Calculated properties

BeTe (F-43m), (110) surface by r2SCAN meta-GGA → semilocal IP 5.42 eV, χ (semilocal DFT) 3.05 eV